First-principles data

[LAK] Al3Mo2 (I4/mmm): reflectance at 589 nm = 56.26 %, refractive index at 589 nm = 3.175, extinction coefficient at 589 nm = 3.407, refractive index at 193 nm = 1.973, extinction coefficient at 193 nm = 2.987
[HSE] AgZn2GaO4 (C2): reflectance at 589 nm = 12.03 %, refractive index at 589 nm = 2.025, extinction coefficient at 589 nm = 0.238, refractive index at 193 nm = 1.987, extinction coefficient at 193 nm = 0.428
[LDA] TiHf2Se3Te3 (P3m1) (remark: doubtful): reflectance at 589 nm = 43.18 %, extinction coefficient at 589 nm = 2.238
[r²SCAN] AlGa3NSb3 (R3m): reflectance at 589 nm = 32.48 %, refractive index at 589 nm = 3.530, extinction coefficient at 589 nm = 0.625, refractive index at 193 nm = 1.091, extinction coefficient at 193 nm = 2.320
[GGA-PBEsol] Ra2LaOsO6 (Fm-3m), +3% biaxial strain in the (001) plane: reflectance at 589 nm = 20.62 %, refractive index at 589 nm = 2.663, extinction coefficient at 589 nm = 0.046, refractive index at 193 nm = 2.508, extinction coefficient at 193 nm = 1.601
[GGA-PBEsol] Ca2RhZnO6 (C2/m): reflectance at 589 nm = 14.64 %, refractive index at 589 nm = 1.633, extinction coefficient at 589 nm = 0.848, refractive index at 193 nm = 1.643, extinction coefficient at 193 nm = 0.777
[rMS-RPBEl] NbCo2Ag (Fm-3m): reflectance at 589 nm = 55.01 %, refractive index at 589 nm = 3.770, extinction coefficient at 589 nm = 3.281, refractive index at 193 nm = 1.087, extinction coefficient at 193 nm = 1.777
[SG4] Ca2InGaN2 (P4mm): reflectance at 589 nm = 29.99 %, refractive index at 589 nm = 2.417, extinction coefficient at 589 nm = 1.461, refractive index at 193 nm = 1.350, extinction coefficient at 193 nm = 1.498
[r²SCAN] Bi2FeCaO6 (R3): reflectance at 589 nm = 21.56 %, refractive index at 589 nm = 2.654, extinction coefficient at 589 nm = 0.428, refractive index at 193 nm = 1.881, extinction coefficient at 193 nm = 1.959
[rev-vdW-DF2] tantalum disulfide (R-3m), at a pressure of 4 GPa: reflectance at 589 nm = 34.82 %, refractive index at 589 nm = 1.552, extinction coefficient at 589 nm = 1.735, refractive index at 193 nm = 2.581, extinction coefficient at 193 nm = 2.295
[HSE06+BSE] Be6CdHgS8 (F-43m): reflectance at 589 nm = 18.41 %, refractive index at 589 nm = 2.503
[SCAN] InPt6Mn (P4/mmm): reflectance at 589 nm = 59.87 %, refractive index at 589 nm = 3.637, extinction coefficient at 589 nm = 3.841, refractive index at 193 nm = 1.669, extinction coefficient at 193 nm = 1.626
[GGA-PBEsol] AlCu4 (P2_13), +3% (001) biaxial strain: reflectance at 589 nm = 66.64 %, refractive index at 589 nm = 2.412, refractive index at 193 nm = 1.153, extinction coefficient at 193 nm = 1.745
[SOGGA] Zr4LiC2Bi (P-6m2): reflectance at 589 nm = 45.97 %, refractive index at 589 nm = 2.392, extinction coefficient at 589 nm = 2.491, refractive index at 193 nm = 1.568, extinction coefficient at 193 nm = 2.120
[GGA-PBEsol] In2IrCa (Cmcm), lattice parameters set to SrIrIn2 values: reflectance at 589 nm = 51.55 %, refractive index at 589 nm = 2.683, extinction coefficient at 589 nm = 2.930, refractive index at 193 nm = 1.147, extinction coefficient at 193 nm = 1.970
[SCAN] V2WC (Cmcm): reflectance at 589 nm = 57.59 %, refractive index at 589 nm = 3.759, extinction coefficient at 589 nm = 3.579, refractive index at 193 nm = 1.770, extinction coefficient at 193 nm = 2.614
[WC] LaAg3As2 (P-3m1): reflectance at 589 nm = 52.83 %, refractive index at 589 nm = 3.628, extinction coefficient at 589 nm = 3.058, refractive index at 193 nm = 1.460, extinction coefficient at 193 nm = 2.021
[r²SCAN] TiScY2O6 (R-3): reflectance at 589 nm = 15.38 %, refractive index at 589 nm = 2.175, extinction coefficient at 589 nm = 0.447, refractive index at 193 nm = 2.576, extinction coefficient at 193 nm = 1.042
[MS-B86bl] YAgO3 (R-3c): reflectance at 589 nm = 15.95 %, refractive index at 589 nm = 1.648, extinction coefficient at 589 nm = 0.912, refractive index at 193 nm = 2.136, extinction coefficient at 193 nm = 0.887
[GGA-PBEsol] Hg3MgS2Se2 (R3m), +1% (0001) biaxial strain: reflectance at 589 nm = 27.61 %, refractive index at 589 nm = 3.001, extinction coefficient at 589 nm = 0.757, refractive index at 193 nm = 2.153, extinction coefficient at 193 nm = 1.696
[r²SCAN] AgAuIn8 (C222): reflectance at 589 nm = 84.16 %, refractive index at 589 nm = 1.514, extinction coefficient at 589 nm = 5.647, refractive index at 193 nm = 0.473, extinction coefficient at 193 nm = 1.692
[GGA-PBEsol] Mg3Lu4Ga (P4/mmm), on the lattice of Mg3Y4Ga: reflectance at 589 nm = 56.65 %, refractive index at 589 nm = 2.318, extinction coefficient at 589 nm = 3.222, refractive index at 193 nm = 0.881, extinction coefficient at 193 nm = 2.056
[r²SCAN] Al2ZnPt5 (Cmmm), lattice parameters set to Ni5ZnAl2 values: reflectance at 589 nm = 54.14 %, refractive index at 589 nm = 4.462, extinction coefficient at 589 nm = 3.015, refractive index at 193 nm = 1.892, extinction coefficient at 193 nm = 1.740
[r²SCAN] TaW5Nb4 (P4/mmm): reflectance at 589 nm = 54.31 %, refractive index at 193 nm = 1.094, extinction coefficient at 193 nm = 3.420
[LAK] WZr2Si2 (P4/mbm), +2.4% (001) biaxial strain: reflectance at 589 nm = 49.79 %, extinction coefficient at 589 nm = 2.785, refractive index at 193 nm = 2.288, extinction coefficient at 193 nm = 2.231
[GGA-PBEsol] CuAu2 (Cmcm): reflectance at 589 nm = 66.01 %, refractive index at 589 nm = 1.407, extinction coefficient at 589 nm = 3.281, refractive index at 193 nm = 1.564, extinction coefficient at 193 nm = 1.520
[WC] ZnTa2 (Fmmm), uniaxial strain ε = -1% along [010]: reflectance at 589 nm = 54.12 %, refractive index at 589 nm = 3.055, extinction coefficient at 589 nm = 3.193, refractive index at 193 nm = 1.397, extinction coefficient at 193 nm = 2.580
[r²SCAN] Zr2TiSe3Te3 (P3m1): reflectance at 589 nm = 35.06 %, refractive index at 589 nm = 3.109, extinction coefficient at 589 nm = 1.505, refractive index at 193 nm = 1.603, extinction coefficient at 193 nm = 1.569
[GGA-PBEsol] Al5CoIr4 (P4/mmm), +1.2% (001) biaxial strain: reflectance at 589 nm = 51.05 %, refractive index at 589 nm = 2.790, extinction coefficient at 589 nm = 2.904, refractive index at 193 nm = 2.652, extinction coefficient at 193 nm = 1.618
[r²SCAN] Mo2IrCo5 (Amm2), +1.5% shear strain between [010] and [100]: reflectance at 589 nm = 67.82 %, refractive index at 589 nm = 5.639, extinction coefficient at 589 nm = 5.100, refractive index at 193 nm = 0.958, extinction coefficient at 193 nm = 2.422
[rev-vdW-DF2] Sn2MoS2Se4 (P3m1), at a pressure of 6 GPa: reflectance at 589 nm = 44.05 %, refractive index at 589 nm = 4.290, extinction coefficient at 589 nm = 1.640, refractive index at 193 nm = 1.540, extinction coefficient at 193 nm = 2.377
[TM] HgCd3S3Se (P4/mmm): reflectance at 589 nm = 30.98 %, refractive index at 589 nm = 3.485, refractive index at 193 nm = 1.338, extinction coefficient at 193 nm = 1.786